First-principles data

## In7RhGeO8 [F-43m, no. 216]
r2SCAN meta-GGA results
max. longitudinal piezo coefficient e: 0.55 C/m²
largest longitudinal piezoelectric charge coefficient: 7.1 pC/N
max. piezo charge constant d (shear mode): 12.3 pC/N
magnitude of the piezoelectric charge constant under hydrostatic pressure: 0.0 pC/N
largest longitudinal piezoelectric voltage constant: 46.6 mV m/N
maximum thickness-mode electromechanical coupling coefficient k_t²: 1.1 %

## Mg3MnSe4 [Pmn21]
r²SCAN+rVV10 and HSE06 results
max. longitudinal piezo coefficient e: 0.44 C/m²
largest longitudinal piezoelectric charge coefficient: 10.7 pC/N
max. piezo charge constant d (shear mode): 14.5 pC/N
magnitude of the piezoelectric charge constant under hydrostatic pressure: 0.4 pC/N
largest longitudinal piezoelectric voltage constant: 150 mV m/N
maximum thickness-mode electromechanical coupling coefficient k_t²: 3.7 %

## FeGa2(PO4)3 [C2, no. 5]
r²SCAN+U and HSE06 results
max. longitudinal piezo coefficient e: 0.25 C/m²
largest longitudinal piezoelectric charge coefficient: 5.7 pC/N
max. piezo charge constant d (shear mode): 10.3 pC/N
magnitude of the piezoelectric charge constant under hydrostatic pressure: 0.8 pC/N
largest longitudinal piezoelectric voltage constant: 109 mV m/N
maximum thickness-mode electromechanical coupling coefficient k_t²: 2.1 %

## Ca3Ga3SbSi2O14 [P321, no. 150]
r2SCAN meta-GGA results
max. longitudinal piezo coefficient e: 0.32 C/m²
largest longitudinal piezoelectric charge coefficient: 4.5 pC/N
max. piezo charge constant d (shear mode): 34.2 pC/N
magnitude of the piezoelectric charge constant under hydrostatic pressure: 0.0 pC/N
largest longitudinal piezoelectric voltage constant: 20.4 mV m/N
maximum thickness-mode electromechanical coupling coefficient k_t²: 0.3 %

## BiGeF7 [P21, no. 4]
r2SCAN meta-GGA results
max. longitudinal piezo coefficient e: 0.52 C/m²
largest longitudinal piezoelectric charge coefficient: 5.9 pC/N
max. piezo charge constant d (shear mode): 6.5 pC/N
magnitude of the piezoelectric charge constant under hydrostatic pressure: 6.8 pC/N
largest longitudinal piezoelectric voltage constant: 58.6 mV m/N
maximum thickness-mode electromechanical coupling coefficient k_t²: 2.8 %

## TlH2PO3 [Pna21, no. 33]
r2SCAN meta-GGA results
max. longitudinal piezo coefficient e: 0.01 C/m²
largest longitudinal piezoelectric charge coefficient: 5.6 pC/N
max. piezo charge constant d (shear mode): 10.9 pC/N
magnitude of the piezoelectric charge constant under hydrostatic pressure: 4.9 pC/N
largest longitudinal piezoelectric voltage constant: 85.5 mV m/N
maximum thickness-mode electromechanical coupling coefficient k_t²: 0.0 %

## RbCu2TaTe4 [Ama2]
r²SCAN+rVV10 and r²SCAN results
max. longitudinal piezo coefficient e: 0.12 C/m²
largest longitudinal piezoelectric charge coefficient: 3.7 pC/N
max. piezo charge constant d (shear mode): 9.3 pC/N
magnitude of the piezoelectric charge constant under hydrostatic pressure: 1.2 pC/N
largest longitudinal piezoelectric voltage constant: 39.9 mV m/N
maximum thickness-mode electromechanical coupling coefficient k_t²: 0.3 %

## La2AgGaS5 [Cmc21]
r2SCAN meta-GGA results
max. longitudinal piezo coefficient e: 0.36 C/m²
largest longitudinal piezoelectric charge coefficient: 7.3 pC/N
max. piezo charge constant d (shear mode): 13.0 pC/N
magnitude of the piezoelectric charge constant under hydrostatic pressure: 3.2 pC/N
largest longitudinal piezoelectric voltage constant: 42.9 mV m/N
maximum thickness-mode electromechanical coupling coefficient k_t²: 0.9 %